Calculations on cleavage fracture on a (0001) plane decorated with Zn_Co substitutional defects in cobalt (#194) (4.78 Zn atoms/nm² (1 per 4 primitive surface cells), charge-neutral supercell, cleaved between atomic layers 1.98 Å apart) with r2SCAN+rVV10 on rescaled PBEsol geometries (remark: the same calculation in PBEsol missed its lab check) yield a segregation energy per Zn atom from the bulk to the relaxed fracture surface (negative for an embrittler) of -0.75 eV and a relative change in relaxed W_sep vs. the pure crystal of -11.2 %.
With r²SCAN, we obtain for cleavage fracture on a (111) plane decorated with Zn_Al substitutional defects in aluminum (#225) (3.63 Zn atoms/nm² (1 per 4 primitive surface cells), charge-neutral supercell, cleaved between atomic layers 2.30 Å apart) (remark: this method missed its lab check) a segregation energy per Zn atom from the bulk to the relaxed fracture surface (negative for an embrittler) of -0.09 eV and a relative change in relaxed W_sep vs. the pure crystal of -2.7 %.